Calculated properties

1. Nb3Ir2In3 in P-62m, 193Ir Mössbauer spectrum: DFT (r2SCAN) quadrupole splitting ΔEQ of Ir -0.48 mm/s, iridium electric field gradient (Vzz) -3.10 ×10²¹ V/m², quadrupole asymmetry parameter for iridium 0.00
2. Ca(O2)Br in C2/m: r2SCAN shifted to the HSE06 gap index of refraction n for 589 nm light 1.83
3. InGaO3 II: DFT (r2SCAN) (s11 + s12) at T = 0 K 3.15 1/TPa, S13 at 0 K -1.49 1/TPa, S33 at 0 K 4.87 1/TPa
4. Y2ScAg in P4mm: DFT (r2SCAN) avg. Bader vol. (Y) 26.8 Å3, avg. Bader vol. (Sc) 19.9 Å3, avg. Bader vol. (Ag) 31.7 Å3
5. Fe2Pd3Ag in P4/mmm: r2SCAN + spin-orbit coupling mL(Fe) with spins along the c direction 0.067 μB, orbital magnetic moment of iron with spins along the a axis 0.056 μB
6. CaIrInSn in Cmc2_1, 193Ir Mössbauer parameters: DFT (r2SCAN) quadrupole splitting ΔEQ of Ir -1.24 mm/s, iridium electric field gradient (Vzz) -7.29 ×10²¹ V/m², quadrupole asymmetry parameter for iridium 0.79
7. ilmenite-type ZnTiO3 in R-3, Ti antisite on the Zn site (Ti_Zn), growth conditions giving the lowest defect formation energy: r2SCAN with HSE06 band edges (remark: further charges may be stable) formation energy at the VBM for charge state +1 -2.68 eV
8. tetragonal InGaAs2 (112) [zincblende (110)]/cubic CsPbBr3 (110) heterojunction: r2SCAN+rVV10 with HSE06 band edges (remark: this method missed its lab check) conduction band offset Ec(InGaAs2) − Ec(CsPbBr3) 0.26 eV
9. Bi2SiO5 in C2/c, valence-band holes: HSE06 + spin-orbit coupling (S²σ/τ)_max at T = 300 K 16 ×10¹⁰ W/(m K² s), (S²σ/τ)_max at T = 600 K 19 ×10¹⁰ W/(m K² s), (S²σ/τ)_max at T = 900 K 19 ×10¹⁰ W/(m K² s)
10. FeNiIr2 in I4/mmm: DFT (r2SCAN) quadrupole asymmetry parameter for nickel 0.18
11. amorphous Hf2Si2N2O5, Se substituting for O (Se_O), mean of the individual site values: hybrid DFT (HSE06) (remark: this method missed its lab check in oxides; a learned potential made the glass; only 2 of 6 sites gave a value) vertical transition level (0 → +1) relative to the valence band maximum 0.27 eV, EC − Et, vertical transition 0 → +1 3.98 eV
12. MgCoFeO4 in P4122: r2SCAN+U band-gap shift per unit pressure -1.8 meV/GPa, calculated dE_g/d ln V 0.36 eV, calculated logarithmic volume derivative of the minimum direct bandgap -0.09 eV, d(log moment)/d(log volume) 0.61, B 194 GPa